Calculations on an O atom (bonded to 1 In and 3 Zn; 3.73 Å from the defect) at an O vacancy (charge +2; the missing O was bonded to 3 Ga; nearest metals Ga at 1.9 Å, Ga at 1.9 Å, Ga at 2.4 Å, Zn at 2.7 Å and Zn at 3.1 Å) in amorphous In-Ga-Zn-O (In:Ga:Zn = 1:3:2) with r²SCAN (remark: not checked against measurements; a learned potential made the glass; without the cell's charged background, about 0.2 eV higher per unit of positive charge; with the core hole its sign may differ) yield an initial-state O 1s core-level shift (CLS) from the mean O binding energy in the defect-free film of 0.12 eV and an O 1s binding energy shift without final-state effects, relative to the same atom in the absence of the defect of 0.09 eV. With r²SCAN, we obtain for an O atom (bonded to 2 In and 1 Ga at 1.79 to 2.17 Å) in amorphous In-Ga-Zn-O (In:Ga:Zn = 4:2:3) (quenched structure 5, no defects) (remark: such values missed their lab check; a learned potential made the glass) a ¹⁷O QCC (C_Q) of 5.49 MHz and a quadrupolar asymmetry parameter ηQ of 0.81. With LAK ΔSCF on r2SCAN geometries, we obtain for an O atom (bonded to 3 Al at 1.76 to 1.80 Å; bonded to the added Al; 2.0 Å into the amorphous Al2O3 from the electrode's outer plane) at Al on Ta's site (0.3 Å outside the electrode's outer plane) in a stack of TaN(001)–amorphous Al2O3–TaN(001) junction with O added at an areal density of 4.8 nm⁻² (remark: atoms' shifts narrowly missed their lab check; one small model of the interface; the stack has a lower, rebuilt form; the oxide's binding energies are probably too high) an O 1s XPS peak position in binding energy (EF = 0, calibrated to one measured peak) of 532.58 eV. With CCSD(T)//PBE0-D3(BJ), we obtain for the gas-phase reaction SnCl3(NEt2) → SnCl2(NEt2) + Cl a BDE at 298 K of 324.2 kJ/mol. Calculations on one Ge atom replacing one C atom at the (0001)-plane stacking fault SF(4,1) in SiC (space group P63mc) (4H, Zhdanov sequence towards the Si face, q = 0) with r2SCAN (VASP) yield a relaxation volume far from the fault of 16.8 Å³. Calculations on boundary diffusion of N in hcp Ru along the (11-21)[1-100] symmetric tilt boundary with r²SCAN (remark: this method missed its lab check) yield an energy penalty for substitutional occupancy by N relative to its most stable state there of 0.85 eV and an interstitial nitrogen energy relative to the most stable nitrogen state there of 0.00 eV. With HSE06 on r2SCAN+rVV10 geometries, we obtain for a bilayer of H-MoSTe (Te-Mo-S from the bottom) on WSe2 in AbA BcB stacking (stacking sequence read from the bottom up, capital letters denote anions, lattice-matched by strain) (remark: not checked against measurements) a VBM at Γ relative to the vacuum level above of -6.377 eV, a VBM weight on layer 1 from the bottom of 2 %, a VBM weight on layer 2 from the bottom of 98 %, a conduction band edge at K with respect to the vacuum level above the slab of -5.150 eV, a fraction of the CBM state localized on layer 1 from the bottom of 100 % and a fraction of the CBM state localized on layer 2 from the bottom of 0.00 %. With r2SCAN ΔSCF on r2SCAN+rVV10 geometries, we obtain for a surface Ti atom (bonded to 5 N, and to O of the adsorbate; 0.1 Å below the adsorbate-free surface's top heavy atom) beside intact adsorbed EtOH on bare TiN(100) surface (adsorbate coverage of 0.86 per nm²) (remark: its lab check passed, but had no case like this; its calibration, in a metal, may not carry over) a BE(Ti 2p3/2) relative to the Fermi edge with single-line experimental calibration of 454.89 eV. With r2SCAN+rVV10//rev-vdW-DF2, we obtain for AlBr2 adsorbate on Al3Ta(110), Al-terminated (remark: the same calculation in rev-vdW-DF2 missed its lab check) a formation energy referenced to solid Al and gas-phase HBr and H2 of -3.51 eV. With r²SCAN, we obtain for a Ga atom (bonded to 4 O; 2.67 Å from the defect) at interstitial H (charge +1; as a hydroxyl; nearest metals Ga at 2.3 Å, In at 2.5 Å, Ga at 2.7 Å, Ga at 2.8 Å and In at 3.1 Å) in amorphous In-Ga oxide (In:Ga = 1:2) (remark: such values missed their lab check; a learned potential made the glass) a ⁷¹Ga C_Q of 6.0 MHz and a quadrupolar asymmetry parameter ηQ of 0.50. With r²SCAN, we obtain for an In atom (bonded to 5 O; 3.86 Å from the defect) at interstitial H (charge +1; as a hydroxyl; nearest metals Zn at 2.3 Å, Zn at 2.4 Å, Zn at 2.4 Å, In at 2.5 Å and Zn at 2.6 Å) in amorphous In-Ga-Zn-O (In:Ga:Zn = 1:1:4) (remark: such values missed their lab check, which had only other elements; a learned potential made the glass; includes a lasting rearrangement of the glass) a nuclear quadrupole interaction constant C_Q(¹¹⁵In) of 318 MHz and a quadrupolar asymmetry parameter ηQ of 0.62. Calculations on oxygen interstitial near the heterointerface of an amorphous HfO2 film on amorphous InGaZn4O7 (3.3 Å into the amorphous InGaZn4O7 from interface 1, bonded to 1 O + 2 Zn at charge 0, bonded to 1 Hf + 3 Zn at charge -2) with r²SCAN (remark: one site in one model; a metastable level in HSE06; the glass itself may hold the carrier; includes a wider rearrangement of the stack; the defect moves or rebonds away from this site; not converged with the cell's size; its depth differs with its charge; the same calculation in HSE06 missed its lab check) yield an Et − Ev (-1/-2), a-InGaZn4O7 of 0.48 eV. Calculations on interstitial Si in As2Se3 (space group C2/m) with DD-RSH-CAM (remark: a further charge may be stable; a lower state may be missing; this method missed its lab check) yield a lowest stable net charge of 0.00 e. With r2SCAN+rVV10 with HSE06 band edges, we obtain for interstitial C in 3R-MoS2 (space group R3m) (with the pure elements as reservoirs) (remark: a lower state may be missing; not checked against measurements) a formation energy with the Fermi level at midgap of 3.88 eV and a thermodynamically stable charge state at EF = E_VBM + Eg/2 of 0.00 e. With r2SCAN on HSE06 geometries, we obtain for F on O's site next to Mg on In's site in bixbyite In2O3 (space group Ia-3) (charge +1, spin 1/2, on the In site with 6 O at a mean 2.18 Å, about C1 symmetry, nucleus: In with 6 O at 2.14 to 2.19 Å, 2.19 Å from the atom with the most spin) (remark: the isotropic part lacks core polarization) an isotropic hyperfine coupling constant a_iso for ¹¹⁵In of -130 MHz and a ¹¹⁵In anisotropic HF coupling A_aniso (A∥ = A_iso + 2A_aniso) of -3.34 MHz. Calculations on TiCl4 + (CH3)2NNH2 → Ti(CH3N(CH3)NH)Cl3 + HCl (protonolysis, gas phase) with PBE0-D3(BJ)//ωB97X-D3(BJ) (remark: the same calculation in ωB97M-V missed its lab check on transition metals' reaction enthalpies) yield a ΔHr(T = 298 K) of -8.6 kJ/mol. With HSE06 on r2SCAN+rVV10 geometries, we obtain for monoclinic (P21/c) ZrO2 with Gd on 6.25% of the cation sites and compensating vacancies on 1.56% of the O sites (clamped to the polar phase's (111) plane at +2% biaxial strain, in its own lowest orientation, one quasi-random Zr30Gd2O63 cell) (remark: not checked against measurements; 4f levels left out) a calculated band gap Eg (counting any defect levels) of 5.16 eV. With rev-vdW-DF2//r2SCAN+rVV10, we obtain for the reaction Al(CO)* + 3 F* → Al vacancy + AlF3(CO)(g) at a top Al atom (originally bonded to 3 F and 3 O) on fluorinated α-Al2O3(0001) with 10.2×10¹⁴ F/cm² (on a reconstructed surface, cell area 1.37 nm²) (remark: not checked against measurements; the starting site has a lower form; the surface has many rebuilt forms, and lower ones may exist) a desorption energy of the volatile etch product of 4.18 eV. Calculations on an isolated pair of neutral C and Y atoms (lowest electronic state found, the interaction energy over the bare nuclei's repulsion) with scalar-relativistic r2SCAN (remark: not checked against measurements) yield a Coulomb screening factor for atoms 0.9 Å apart of 0.0172, a Coulomb screening factor for atoms 1 Å apart of 0.0111, a Coulomb screening factor for atoms 1.1 Å apart of 0.00691, a Coulomb screening factor for atoms 1.2 Å apart of 0.00401, a Coulomb screening factor for atoms 1.3 Å apart of 0.00202 and a Coulomb screening factor for atoms 1.4 Å apart of 0.000627. With harmonic transition-state theory on optB88-vdW//rev-vdW-DF2, we obtain for *NH2 → *NH + *H over Ir(211) (remark: the same calculation in rev-vdW-DF2 missed its lab check on barriers) a lg(k_fwd/s⁻¹) at 200 °C of -0.1, a lg(k_fwd/s⁻¹) at 300 °C of 2.2, a lg(k_fwd/s⁻¹) at 400 °C of 3.9 and a log10 of the reverse rate constant in s⁻¹ at 300 °C, per site at unit coverages of 1.8. Calculations on the reaction AlH(EtCp)* → Al(EtCp)* + H* on Al-terminated RuAl(100) with rev-vdW-DF2 (remark: this method puts whole depositions too far uphill) yield an energy change of the surface reaction, each species adsorbed on its own of 0.62 eV. With r2SCAN+rVV10, we obtain for one Pd atom on free-standing pristine monolayer 1H-WSe2 (where it lands) (remark: this method missed its lab check) an out-of-plane distance from the centre plane of the sheet of 2.93 Å. Calculations on the vacancy-O pair (V_Ge–O_i) in Ge (at the measured lattice, charge -1, spin 1/2, about Cs symmetry, nucleus: Ge with 3 Ge at 2.46 to 2.55 Å, 3.19 Å from the atom with the most spin) with PBEsol on HSE06 geometries (remark: probably depends on the cell's size; sensitive to the k-mesh) yield a site spin magnetisation (Voronoi-cell integration) of 0.119 electrons. With r²SCAN, we obtain for interstitial O at the coincidence interface of B20 CoSi(001) with Ta-terminated WC-type TaN(0001) (Γ = 1/1.54 atoms/nm², 8:21 interface supercell, twisted by 0°, TaN lattice strained -0.5% and -1.5%) (remark: this method missed its lab check; an idealized interface, with no sites tried inside the TaN; may not be fully relaxed; the host has moments that may be an artifact; the interface was relaxed in a higher electronic state; the conductor would break within itself first) a solute-induced change in the work of separation per solute atom in the Rice-Wang model, solute on the TaN side after fracture (negative = embrittling) of -3.06 eV and a change in ideal work of separation per unit area on solute segregation, solute remaining on the TaN surface of -0.32 J/m^2.